Calculated properties

PBEsol predicts that the Al2Cu(001) surface (Immm, orthorhombic) (12.4 Å film) has a surface energy γ of 1.13 J/m^2.

PET-OMat-S (machine-learned potential) predicts that a V_Sn^{×} center in TiSnSe4 (P-3m1, trigonal) (24-atom cell, from the pure elements) (remark: doubtful: it includes the strain energy of another functional's geometry) has an E_f of 3.38 eV.